Simulation summary

Formula & Symmetry & Theory & Colour CIELAB (L*) & Colour CIELAB (a*) & Colour CIELAB (b*) & Colour CIELAB (C*) \\
\hline
tetragonal Ni$_{2}$AuIn & P4/mmm & DFT (r2SCAN) & 79 & 0.00 & 6 & 6 \\
Tb3Tl5 & Cmcm & DFT (r2SCAN) & 81 & 1 & 2 & 2 \\